DFT results

When a substitutional As impurity at the Se site (As_Se) (next to 3 Nb) in WNbSe2Te2 (space group No. 156) (x_As = 25%) is calculated with rev-vdW-DF2, the lattice constant a is 3.479 Å, the lattice constant c is 13.46 Å and the change in volume per atom is -0.165 %.
We ran PBE+D3(BJ) on a nanosheet of hafnium(IV) telluride (space group No. 186) (layer number N = 1) and found that its computed band gap is 0.00 eV.
When Li2TaNbO6 (space group C2) is calculated with PBEsol, the volume is 11.9 Å³/atom.
When Sb substituting for Te (site 4 of 5) in W4Se3Te5 (space group Pm) (10% Sb) is calculated with rev-vdW-DF2, the density of states within about 0.4 eV of the Fermi level is 0.328 states/eV per atom.